Computed values

r²SCAN predicts that O in an interstitial position in ditantalum carbide (Ta2C) (No. 164) (alternative low-energy configuration, O coordinated to 6 Ta and 2 C, 2.17 Å from the closest Ta site of the defect-free lattice) has an energy quantum of the softest of the three localised oxygen vibrations with the host held fixed of 53 meV, an O LVM energy (middle of 3 modes, fixed host) of 53 meV and a highest of the three localised-mode energies of oxygen (frozen host) of 61 meV.